Calculated properties

GGA-PBEsol predicts that WMnB2 (Amm2) has a formation energy per atom of -0.46 eV/atom.